Calculated properties

Task: estimate the HSE06 result for substitutional Br on the O site (BrO) in monoclinic HfO₂ (on the O site with 3 Hf neighbours at a mean 2.08 Å, net spin 0 μB at charge +3 and 1 μB at charge +2) (remark: it has rearranged away from the named sites; one charge is never the lowest (negative U)).
Answer: mass-weighted structural difference ΔQ = (Σ mi ΔR_i²)^½ between charge states +3 and +2 6.84 amu^½ Å and maximum ionic displacement between the +3 and +2 charge states 0.55 Å